Calculated properties

At the PBEsol (partly with r2SCAN force constants) + T-matrix and Boltzmann transport level, a vacancy on the As sublattice of InAs (defects of charge +1 at 1 × 10²⁰ cm⁻³, no scattering by free electrons or holes) (remark: the same calculation in r2SCAN missed its lab check on dopants that give free carriers; the defect's scattering is probably a little low; the host's gap nearly or wholly closes in this functional; a lower structure may have been missed; this charge state may not be the stable one) shows an avg. phonon-defect relaxation rate 1/τ_def (f = 0.5 THz) of 1.2 ns⁻¹, an avg. phonon-defect relaxation rate 1/τ_def (f = 1 THz) of 140 ns⁻¹, an avg. phonon-defect relaxation rate 1/τ_def (f = 1.5 THz) of 69 ns⁻¹ and an avg. phonon-defect relaxation rate 1/τ_def (f = 2 THz) of 66 ns⁻¹. At the DFT-r2SCAN level, an O atom (bonded to 1 In, 1 Ga and 2 Zn; 3.41 Å from the defect) at an O vacancy holding one H (charge +1; as H on metal; the missing O was bonded to 2 In and 2 Zn; nearest metals Zn at 2.0 Å, In at 2.2 Å, Zn at 2.2 Å, In at 2.3 Å and Ga at 3.7 Å) in amorphous oxide with a metal composition of In:Ga:Zn = 5:1:6 (remark: such values missed their lab check; a learned potential made the glass) shows a ¹⁷O C_Q of 0.95 MHz and an asymmetry ηQ of the quadrupole coupling tensor of 0.74. At the scalar-relativistic CCSD(T) level, an isolated pair of neutral K and Ge atoms (lowest electronic state found, relative to the separate atoms) (remark: not checked against measurements) shows a pair interaction energy at an interatomic distance of 0.2 Å of 11247.3 eV, a pair interaction energy at an interatomic distance of 0.25 Å of 6870.7 eV, a pair interaction energy at an interatomic distance of 0.3 Å of 4441.0 eV, a pair interaction energy at an interatomic distance of 0.35 Å of 3031.1 eV, a pair interaction energy at an interatomic distance of 0.4 Å of 2169.6 eV and a pair interaction energy at an interatomic distance of 0.45 Å of 1596.4 eV. At the harmonic transition-state theory on r2SCAN+rVV10//rev-vdW-DF2 level, the reaction SiClI2* → SiI2* + Cl* on Si-terminated tetragonal MoSi2(112) (remark: the same calculation in rev-vdW-DF2 missed its lab check on barriers; a pose with a barely broken bond is lower; the saddle is mainly another motion than the bond's breaking) shows a base-10 logarithm of the per-site reverse rate constant in s⁻¹ at 300 °C and unit coverages of 5.9. At the DFT-r2SCAN level, an In atom (neighbours O at 2.09, 2.14, 2.17, 2.32 and 2.41 Å; H at 1.90 Å; nearest metal Zn at 3.05 Å; 1.9 Å from the defect) at interstitial H (charge -1; as H on metal; nearest metals In at 1.9 Å, Zn at 2.1 Å, Ga at 2.1 Å, Zn at 2.3 Å and In at 3.1 Å) in amorphous InGaZnO4 (remark: such values missed their lab check, which had only other elements; a learned potential made the glass; usually not the lowest form at this charge) shows a quadrupole coupling constant C_Q of ¹¹⁵In of 302 MHz and an asymmetry ηQ of the quadrupole coupling tensor of 0.28. According to PW6B95-D3(BJ)//ωB97X-D3(BJ), the gas-phase protolysis WH2Cp2 + HCl → WHCp2Cl + H2 (remark: the same calculation in ωB97M-V missed its lab check on activation energies) has a singlet TS enthalpy relative to isolated reactants (T = 298 K) of 104.5 kJ/mol. At the DFT-r2SCAN level, Si3Ge (P-4m2) doped with indium to 7.5×10²⁰ cm⁻³ (2.08% of the silicon sites) (ordered alloy, periodic array of neutral dopants, site beside 2 Si and 2 Ge, at the undoped r2SCAN lattice, site symmetry mm2, no spin-orbit coupling) (remark: the same calculation in HSE06 missed its lab check; another form is close in energy, and other methods may prefer it) shows a calculated ΔEg on doping (host-like band edges) of -0.107 eV. According to rev-vdW-DF2, a layer of O adatoms on Si-terminated IrSi (011) (axes b < a < c) (periodic surface cell of 1.57 square nanometres) (remark: not checked against measurements; lies above a mixture of thinner and denser layers in rev-vdW-DF2) has an average formation energy per adsorbate at a coverage of 2.5 nm⁻², relative to gas-phase O2 of -2.27 eV. At the harmonic transition-state theory on rev-vdW-DF2 level, Mo(NH)F6* → Mo(NH)F5* + F* on the Mo/N-terminated β-Mo2N(001) surface (remark: this method missed its lab check on barriers) shows a log10 of the rate constant of the forward reaction in s⁻¹ at 200 °C of 11.4, a log10 of the rate constant of the forward reaction in s⁻¹ at 300 °C of 11.7, a log10 of the rate constant of the forward reaction in s⁻¹ at 400 °C of 11.8 and a base-10 logarithm of the per-site reverse rate constant in s⁻¹ at 300 °C and unit coverages of -0.9. According to PBEsol (partly with r2SCAN force constants) + T-matrix and Boltzmann transport, Se on N's site in beta-Si3N4 (P63/m) (2c (on the threefold axis) N site, charge +1, no free-carrier scattering, 1e20 defects/cm³, averaged over directions) (remark: the same calculation in r2SCAN missed its lab check on dopants that give free carriers; the defect's scattering is probably a little low; this method makes the pure crystal's conductivity far too high; a defect's relative effect may be much too large) has a loss of lattice thermal conductivity (LTC) at 300 K of 56 %. According to transition-state theory on ωB97M(2)//PBE0-D3(BJ), the gas-phase reaction Si(OtBu)4 + HF → SiF(OtBu)3 + tBuOH (remark: not checked against measurements; the barrier from the reactants' complex may be much higher) has a log10(k′/s⁻¹), with k′ the pseudo-first-order rate constant at 100 Pa co-reactant and 200 °C of -6.6, a log10(k′/s⁻¹), with k′ the pseudo-first-order rate constant at 100 Pa co-reactant and 300 °C of -5.0 and a log10(k′/s⁻¹), with k′ the pseudo-first-order rate constant at 100 Pa co-reactant and 400 °C of -3.9. At the PBE0-D3(BJ) level, the gas-phase reaction NiCp2 + H2O → NiCp(OH) + CpH (remark: not checked against measurements; the saddle lies below the separated products; the barrier from the reactants' complex may be much higher) shows an enthalpy of activation at 298 K (one step, relative to separated reactants) of 93.9 kJ/mol and a ΔS^‡ of the elementary step at 298 K and 1 bar, vs. separated reactants of -126 J/(mol K).